DFT results

Q: What does r2SCAN meta-GGA give for B2 CoAl [Pm-3m]?
A: The density of electronic states g(E) within roughly 0.4 eV on either side of the Fermi level is 0.364 states/eV per atom.

Task: estimate the GGA-PBEsol result for neutral Mg_Pd in B2 MgPd (32-site supercell).
Answer: density of electronic states g(E) within roughly 0.4 eV on either side of the Fermi level 0.365 states/eV per atom

Task: estimate the LAK result for a (110) slab of tetragonal Li4NH [I41/a] (6.8 Å slab).
Answer: calculated minimum direct band gap 1.993 eV

Q: What does GGA-PBE give for rhombohedral ScGaBi2O6 [R3]?
A: The average high-frequency dielectric constant is 6.058, the mean long-wavelength refractive index is 2.461 and the double refraction (ne − no) is -0.088.